Computed values

Q: What does PET-OMat-S (machine-learned potential) give for IrCo₃ (space group Pm3̄m, cubic)?
A: The volume is 11.8 Å³/atom.

Q: What does DFT-PBE give for Y2Ag5Al (space group R-3m)?
A: The density is 7.576 g/cm³, the mean distance to the nearest neighbour is 2.926 Å, the lattice constant a is 4.880 Å, the lattice constant c is 23.73 Å and the mean distance from the Y site to its 14 nearest neighbours is 3.179 Å.